tetragonal Ag2ZnSiTe4 in #121 / DFT-HSE06 / calculated band gap 0.96 eV